Calculated properties

PBEsol gives SnHfGe₂O₇ (C2, monoclinic) a direction-averaged hole mass mh (harmonic mean) of 1.809 mₑ.